Simulation summary

Calculations on t-Se with LAK (remark: doubtful: it includes the strain energy of another functional's geometry) yield an energy relative to the P3121 structure of -0.16 meV/atom.
Calculations on TiO2 [P6222] with PBE yield an energy relative to the P3121 structure of 0.00 meV/atom.
With PBE+D3, we obtain for beta-quartz SiO₂ an energy relative to the P3121 structure of 30.13 meV/atom.